DFT results

Sn7Ge7Si2 (P3m1) (-3% biaxial strain in the (10-10) plane) was studied in PET-MAD-S 1.6 (machine-learned potential), where its E_strain equals 16.81 meV/atom and its mean in-plane stress σ∥ (positive = tensile) equals -3.420 GPa.

Sn₃SeTe₂ (C2/c) (-2.4% biaxial strain in the (001) plane) was studied in r2SCAN meta-GGA, where its E_strain equals 7.246 meV/atom and its mean in-plane stress σ∥ (positive = tensile) equals -1.603 GPa.

Cs2LiYI6 (Fm-3m) (-1% uniaxial strain along [110]) was studied in r2SCAN meta-GGA, where its E_strain equals 0.320 meV/atom and its uniaxial stress (tension positive) equals -0.231 GPa.

Within BLYP, corundum-type diindium trioxide (+4.5% shear strain between [1-100] and [11-20]) is found to have an E_strain of 4.800 meV/atom and a shear stress σs of 2.560 GPa.